DFT results

When vanadium (V, which isn't a vacancy) on Ti's site in tetragonal SrTiO3 (I4/mcm) (charge -1, spin 1, about C1 symmetry, nucleus: O with 1 Ti at 1.93 Å, 1 V at 1.96 Å and 4 Sr at 2.68 to 2.81 Å, 1.96 Å from the atom with the most spin) is calculated with PBEsol on HSE06 geometries (remark: some of the distortion may be the host's own), the a$_{iso}$(¹⁷O) is 2.80 MHz, the ¹⁷O anisotropic HFCC A$_{aniso}$ (A∥ = A$_{iso}$ + 2A_aniso) is -1.60 MHz, the ¹⁷O C$_{Q}$ is -1.19 MHz and the N↑ − N↓ in the atom's Voronoi cell is 0.007 electrons.
We ran r²SCAN on HSE06 geometries on Zr$_{La}$–O$_{i}$ in hexagonal lanthana (charge 0, spin 1/2, about Cs symmetry, nucleus: O with 1 Zr at 2.02 Å, 1 O at 2.12 Å and 2 La at 2.47 Å, part of the defect, 2.12 Å from the atom with the most spin) (remark: this charge is never the stable one; in a test radical the isotropic part was over 25% off the all-electron value) and found that its a$_{iso}$(¹⁷O) is -98.9 MHz and its ¹⁷O anisotropic HFCC A$_{aniso}$ (A∥ = A$_{iso}$ + 2A_aniso) is -70.7 MHz.
When Cr$_{Sn}$ in rutile tin dioxide (P4$_{2}$/mnm) (charge 0, spin 1, about D2h symmetry, nucleus: O with 3 Sn at 2.05 to 2.06 Å, 3.63 Å from the atom with the most spin, mean of 4 alike) is calculated with PBEsol on HSE06 geometries, the a$_{iso}$(¹⁷O) is -0.29 MHz, the ¹⁷O anisotropic HFCC A$_{aniso}$ (A∥ = A$_{iso}$ + 2A_aniso) is -0.11 MHz, the ¹⁷O C$_{Q}$ is 6.60 MHz and the N↑ − N↓ in the atom's Voronoi cell is 0.000 electrons.
We ran PBEsol on HSE06 geometries on Ag$_{Zn}$–Va$_{O}$ in zinc oxide (charge 0, spin 1/2, about Cs symmetry, nucleus: O with 4 Zn at 1.94 to 1.99 Å, 3.5 Å from the atom with the most spin, mean of 2 alike) (remark: this charge is never the stable one) and found that its a$_{iso}$(¹⁷O) is -9.69 MHz, its ¹⁷O anisotropic HFCC A$_{aniso}$ (A∥ = A$_{iso}$ + 2A_aniso) is -4.24 MHz, its ¹⁷O C$_{Q}$ is -0.80 MHz and its N↑ − N↓ in the atom's Voronoi cell is 0.028 electrons.
When Nb on Hf's site next to a vacancy of O in monoclinic HfO2 (P21/c) (charge -2, spin 1/2, on the O site with 4 Hf at a mean 2.20 Å, about C1 symmetry, nucleus: O with 3 Hf at 2.12 to 2.15 Å and 1 Nb at 2.26 Å, 2.26 Å from the atom with the most spin) is calculated with PBEsol on HSE06 geometries, the a$_{iso}$(¹⁷O) is -1.57 MHz, the ¹⁷O anisotropic HFCC A$_{aniso}$ (A∥ = A$_{iso}$ + 2A_aniso) is -3.92 MHz, the ¹⁷O C$_{Q}$ is -0.81 MHz and the N↑ − N↓ in the atom's Voronoi cell is 0.045 electrons.
When Hf on Ge's site next to N on O's site in alpha-quartz GeO2 (P3121) (charge +1, spin 1, about C1 symmetry, nucleus: O with 2 Ge at 1.73 to 1.74 Å, 2.7 Å from the atom with the most spin) is calculated with DD-PBE0 on HSE06 geometries, the a$_{iso}$(¹⁷O) is -8.87 MHz, the ¹⁷O anisotropic HFCC A$_{aniso}$ (A∥ = A$_{iso}$ + 2A_aniso) is -1.85 MHz, the ¹⁷O C$_{Q}$ is -7.63 MHz and the N↑ − N↓ in the atom's Voronoi cell is 0.022 electrons.
When Zn$_{In}$–Zr$_{In}$ in bixbyite indium(III) oxide (charge +1, spin 1/2, on the In site with 6 O at a mean 2.19 Å and the In site with 6 O at a mean 2.19 Å, about C1 symmetry, nucleus: O with 4 In at 2.15 to 2.27 Å, 2.66 Å from the atom with the most spin) is calculated with DD-PBE0 on HSE06 geometries, the a$_{iso}$(¹⁷O) is -12.1 MHz, the ¹⁷O anisotropic HFCC A$_{aniso}$ (A∥ = A$_{iso}$ + 2A_aniso) is -15.0 MHz, the ¹⁷O C$_{Q}$ is -1.20 MHz and the N↑ − N↓ in the atom's Voronoi cell is 0.084 electrons.
When O$_{i}$–O$_{i}$ in cubic yttria (Ia$\bar{3}$) (charge +1, spin 1/2, about C1 symmetry, nucleus: O with 1 O at 1.32 Å and 3 Y at 2.33 to 2.64 Å, 1.32 Å from the atom with the most spin) is calculated with r²SCAN on HSE06 geometries (remark: in a test radical the isotropic part was over 25% off the all-electron value), the a$_{iso}$(¹⁷O) is -44.0 MHz and the ¹⁷O anisotropic HFCC A$_{aniso}$ (A∥ = A$_{iso}$ + 2A_aniso) is -61.3 MHz.
We ran PBEsol on HSE06 geometries on Ca$_{Al}$–H$_{i}$ in alpha-aluminum oxide (R$\bar{3}$c) (charge +1, spin 1/2, about C1 symmetry, nucleus: O with 4 Al at 1.87 to 2.24 Å and 1 O at 2.10 Å, with the most spin) and found that its a$_{iso}$(¹⁷O) is -38.1 MHz, its ¹⁷O anisotropic HFCC A$_{aniso}$ (A∥ = A$_{iso}$ + 2A_aniso) is -71.7 MHz, its ¹⁷O C$_{Q}$ is -6.72 MHz and its N↑ − N↓ in the atom's Voronoi cell is 0.445 electrons.
When N$_{O}$–O$_{N}$ in disilicon dinitride oxide (Cmc2$_{1}$) (charge -1, spin 1/2, about C1 symmetry, nucleus: O with 2 Si at 1.62 to 1.67 Å, part of the defect, 2.87 Å from the atom with the most spin) is calculated with r²SCAN on HSE06 geometries (remark: this charge is never the stable one; in a test radical the isotropic part was over 25% off the all-electron value), the a$_{iso}$(¹⁷O) is 0.19 MHz and the ¹⁷O anisotropic HFCC A$_{aniso}$ (A∥ = A$_{iso}$ + 2A_aniso) is -0.15 MHz.
When Ti$_{Mg}$–Va$_{Mg}$ in magnesium oxide (charge +1, spin 1/2, about Cs symmetry, nucleus: O with 5 Mg at 2.12 to 2.23 Å, with the most spin) is calculated with DFT-HSE06 (remark: HSE06, which gave the structure, may spread the hole too far), the a$_{iso}$(¹⁷O) is -46.5 MHz, the ¹⁷O anisotropic HFCC A$_{aniso}$ (A∥ = A$_{iso}$ + 2A_aniso) is -115 MHz, the ¹⁷O C$_{Q}$ is -14.5 MHz, the asymmetry parameter η is 0.01, the N↑ − N↓ in the atom's Voronoi cell is 0.777 electrons and the s-orbital spin population in the atom's PAW sphere is 0.012 electrons.
When Fe$_{Hf}$ in zircon-type hafnium silicate (charge +1, spin 7/2, about C1 symmetry, nucleus: O with 1 Si at 1.69 Å and 1 Fe at 2.12 Å, 2.12 Å from the atom with the most spin) is calculated with DD-PBE0 on HSE06 geometries, the a$_{iso}$(¹⁷O) is -18.9 MHz, the ¹⁷O anisotropic HFCC A$_{aniso}$ (A∥ = A$_{iso}$ + 2A_aniso) is -13.5 MHz, the ¹⁷O C$_{Q}$ is -10.3 MHz and the N↑ − N↓ in the atom's Voronoi cell is 0.726 electrons.
We ran r²SCAN on HSE06 geometries on N$_{O}$–Va$_{In}$ in IGZO (P2/m) (Ga and Zn ordered in rows, charge +1, spin 1/2, on the In site with 6 O at a mean 2.19 Å and the O site with 1 Ga and 3 In at a mean 2.15 Å, about C1 symmetry, nucleus: O with 1 N at 1.37 Å and 2 In at 2.21 to 2.26 Å, 1.37 Å from the atom with the most spin) (remark: in a test radical the isotropic part was over 25% off the all-electron value) and found that its a$_{iso}$(¹⁷O) is -29.5 MHz and its ¹⁷O anisotropic HFCC A$_{aniso}$ (A∥ = A$_{iso}$ + 2A_aniso) is -24.9 MHz.
We ran r²SCAN on HSE06 geometries on C on O's site next to Hf on Zr's site in monoclinic ZrO2 (P21/c) (charge -1, spin 1/2, on the O site with 4 Zr at a mean 2.21 Å, about C1 symmetry, nucleus: O with 2 Zr at 2.05 to 2.06 Å and 1 Hf at 2.16 Å, 2.95 Å from the atom with the most spin) (remark: this charge is never the stable one; in a test radical the isotropic part was over 25% off the all-electron value) and found that its a$_{iso}$(¹⁷O) is -7.64 MHz and its ¹⁷O anisotropic HFCC A$_{aniso}$ (A∥ = A$_{iso}$ + 2A_aniso) is -3.60 MHz.
We ran PBEsol on HSE06 geometries on Ga on Si's site next to interstitial Cu in alpha-quartz SiO2 (P3221) (charge -1, spin 1/2, about C1 symmetry, nucleus: O with 2 Si at 1.60 to 1.64 Å, 3.24 Å from the atom with the most spin) (remark: this charge is never the stable one) and found that its a$_{iso}$(¹⁷O) is -23.2 MHz, its ¹⁷O anisotropic HFCC A$_{aniso}$ (A∥ = A$_{iso}$ + 2A_aniso) is -4.44 MHz, its ¹⁷O C$_{Q}$ is -4.96 MHz and its N↑ − N↓ in the atom's Voronoi cell is 0.034 electrons.
We ran DFT-HSE06 on Al$_{Ti}$–H$_{i}$ in anatase titanium dioxide (I4$_{1}$/amd) (charge +1, spin 1/2, about Cs symmetry, nucleus: O with 3 Ti at 1.92 to 1.99 Å, 2.73 Å from the atom with the most spin, mean of 2 alike) (remark: a lower, rearranged state exists) and found that its a$_{iso}$(¹⁷O) is -8.10 MHz, its ¹⁷O anisotropic HFCC A$_{aniso}$ (A∥ = A$_{iso}$ + 2A_aniso) is -6.05 MHz, its ¹⁷O C$_{Q}$ is -1.18 MHz, its asymmetry parameter η is 0.73, its N↑ − N↓ in the atom's Voronoi cell is 0.034 electrons and its s-orbital spin population in the atom's PAW sphere is 0.001 electrons.
We ran r²SCAN on HSE06 geometries on Ta on Hf's site next to interstitial H in HfZrO4 (Pc) (polar orthorhombic phase, Hf and Zr in alternate (001) planes, charge +1, spin 1/2, about C1 symmetry, nucleus: O with 1 Ta at 2.13 Å, 2 Zr at 2.16 to 2.26 Å, 1 Hf at 2.26 Å and 1 H at 2.43 Å, 2.13 Å from the atom with the most spin) (remark: this charge is never the stable one; in a test radical the isotropic part was over 25% off the all-electron value) and found that its a$_{iso}$(¹⁷O) is -2.58 MHz and its ¹⁷O anisotropic HFCC A$_{aniso}$ (A∥ = A$_{iso}$ + 2A_aniso) is -3.75 MHz.
When Y$_{Zr}$–Va$_{O}$ in zircon-type ZrSiO$_{4}$ (charge 0, spin 1/2, about Cs symmetry, nucleus: O with 1 Si at 1.61 Å and 2 Zr at 2.23 to 2.25 Å, 1.61 Å from the atom with the most spin) is calculated with DFT-HSE06 (remark: this charge is never the stable one), the a$_{iso}$(¹⁷O) is -54.3 MHz, the ¹⁷O anisotropic HFCC A$_{aniso}$ (A∥ = A$_{iso}$ + 2A_aniso) is -14.1 MHz, the ¹⁷O C$_{Q}$ is 3.50 MHz, the asymmetry parameter η is 0.88, the N↑ − N↓ in the atom's Voronoi cell is 0.088 electrons and the s-orbital spin population in the atom's PAW sphere is 0.006 electrons.
When Tc on Ga's site in beta-Ga2O3 (charge +3, spin 1/2, on the Ga site with 4 O at a mean 1.84 Å, about Cs symmetry, nucleus: O with 1 Tc at 1.76 Å and 2 Ga at 1.97 to 2.23 Å, 1.76 Å from the atom with the most spin, mean of 2 alike) is calculated with r²SCAN on HSE06 geometries (remark: in a test radical the isotropic part was over 25% off the all-electron value), the a$_{iso}$(¹⁷O) is -7.83 MHz and the ¹⁷O anisotropic HFCC A$_{aniso}$ (A∥ = A$_{iso}$ + 2A_aniso) is -14.4 MHz.